Simulation summary

According to SevenNet-l3i5 (machine-learned potential), SrAuP (I-4m2) has an atomic volume of 24.0 Å³/atom.